DFT results

r2SCAN+rVV10//rev-vdW-DF2 predicts that the reaction Rh(CH2CHCH2)3* + O* → Rh(CH2CHCH2)2(CH2CHCH)* + OH* on Rh(211) precovered with 7.9 O per nm² (1.78 nm² cell) (remark: the same calculation in rev-vdW-DF2 missed its lab check on clean surfaces' barriers; the barrier may be far too high, as the path may not begin at the reactant's lowest pose; the layer rearranges into a higher form than its reference, and a lower one may exist; the slab's lower magnetic state isn't used; it binds differently on the clean surface; the clean surface's cell may differ in width) has a change in transition-state energy from the clean surface, with both energies relative to the gas of 3.34 eV.
RPBE//rev-vdW-DF2 predicts that the reaction CH3OH* → CH2OH* + H* on Ir(211) precovered with 1.6 (EtCp) per nm² (1.82 nm² cell) (remark: the barrier may be too high, as the path starts above the reactants' lowest state; the clean surface's cell may differ in width) has a change in transition-state energy from the clean surface, with both energies relative to the gas of 0.19 eV.
RPBE//rev-vdW-DF2 predicts that the Langmuir–Hinshelwood step RuCl₂(CO)₃* + B* → RuCl(CO)₃* + BCl* on the (0001) surface of Ru precovered with 23.9 B per nm² (in-plane cell area 1.59 nm²) (remark: the barrier may be too high, as the path starts above the reactants' lowest state; the surface itself rearranges; the layer rearranges into a higher form than its reference, and a lower one may exist; the search may have missed a lower arrangement of the layer; the clean surface's cell may differ in width) has a change in transition-state energy from the clean surface, with both energies relative to the gas of 2.47 eV.
r2SCAN+rVV10//rev-vdW-DF2 predicts that the reaction Mo(CH2CHCH2)Cp(CO)2* → Mo(CH2CHCH2)Cp(CO)* + CO* on Mo(321) precovered with 1.8 (Cp) per nm² (1.67 nm² cell) (remark: the same calculation in rev-vdW-DF2 missed its lab check on clean surfaces' barriers; the clean surface was searched harder than the layer) has a change in transition-state energy from the clean surface, with both energies relative to the gas of 0.46 eV.